| crystal | space group | system | theory | result |
|---|---|---|---|---|
| Mg2NiGe | No. 11 | - | r2SCAN | formation enthalpy -0.2 eV per atom |
| SrPd3O6 | No. 65 | - | Boltzmann equation in r²SCAN | r2SCAN BTE coherent share of κ_lat at 300 K 0.51 %; average phonon linewidth-to-frequency ratio at 300 K from the Boltzmann transport equation with r2SCAN 0.56 % |
| ZrSnSe4 | No. 164 | - | r²SCAN+rVV10 | atomic volume 26 A^3/atom |
| CaBi4O9 | No. 36 | temperature: 300 | Boltzmann equation in r²SCAN | mean phonon thermal conductivity at 300 K calculated with the r2SCAN functional 1.93 W/mK; minimum principal component of κ_ph(300 K) from the BTE at the r²SCAN level 1.17 W/mK; max/min LTC anisotropy at 300 K (DFT-r2SCAN + BTE) 2.22; average phonon linewidth-to-frequency ratio at 300 K from the Boltzmann transport equation with r2SCAN 3.32 %; r2SCAN BTE coherent share of κ_lat at 300 K 21.57 % |